Calculated properties

Calculations on a surface Pt atom (bonded to 2 H and 9 Pt; 0.1 Å above the adsorbate-free surface's top heavy atom; one of 2 alike) beside reacted SiH3(NiPr2) (split into C6H14NSi (on Pt) and 3 × H (on Pt)) on bare Pt(111) (coverage 0.94 per nm²) with r²SCAN on r²SCAN+rVV10 geometries (remark: other products may be lower) yield a Q_Bader of Pt (ground state) of -0.02 e and a net Bader charge of the core-ionized platinum atom, core-hole charge included of 0.06 e.